r2SCAN+rVV10 run on (111) surface of TiN with a full oxygen overlayer where the next nitrogen layer would lie and hydrogen on every third oxygen atom, surface Ti atom (bonded to 3 O, and to O of the adsorbate; 0.7 Å above the adsorbate-free surface's top heavy atom) beside reacted N2O (split into N2 (with no bond to the surface) and O (on Ti)), areal coverage of 1.08 per square nanometer (remark: an idealized termination; other products may be lower) finished: r(Ti-O) = 1.93 Å, titanium–oxygen bond distance to the adsorbate = 1.63 Å